Simulation summary

Within ωB97M-V/SMD//B3LYP-D4, the B-O bond of B(OH)F-OSi(OH)<sub>3</sub> (model cluster of borosilicate glass) cleaved in water by two HF units (3 further explicit waters, etchant at 1 mol/L, its parts already together, associative path) (remark: this method missed its lab check; no saddle was found, so a constrained structure stands in for it) is found to have a ΔG<sub>TS2</sub> (B-O breaking + 3 H transfers, T = 25 °C, relative to the free reactants) of 31.3 kJ/mol.

Within r²SCAN with HSE06 band edges, As substituting for F in rhombohedral YOF (remark: an unsure finite-size correction; the host's gap may be too narrow) is found to have a (6+/4+) level relative to the valence band maximum of 1.50 eV and a (6+/4+) level's depth below the conduction band minimum of 5.14 eV.

the reaction WO2* → WO* + O* on Si-terminated tetragonal WSi2(112) precovered with 16.9 Si per nm² (1.24 nm² cell) was studied in optB88-vdW//rev-vdW-DF2 (remark: this method puts whole depositions too far uphill; the surface itself rearranges; an adsorbed state may be short-lived; the layer rearranges into a lower form than its reference; the layer has a lower arrangement that the search missed), where its reaction energy with each species adsorbed separately equals -1.06 eV.

Within PBEsol on HSE06 geometries, a native Si interstitial in 3C-SiC (3C polytype, charge +3, spin 1/2, about C3v symmetry, nucleus: Si with 4 C at 1.81 to 2.00 Å and 1 Si at 2.38 Å, 2.38 Å from the atom with the most spin, mean of 3 alike) (remark: the cell is far too small for this state; the isotropic part lacks core polarization) is found to have a Fermi-contact hyperfine coupling a for silicon-29 of -1.58 MHz and a ²⁹Si anisotropic HFCC A<sub>aniso</sub> (A∥ = A<sub>iso</sub> + 2A_aniso) of -0.40 MHz.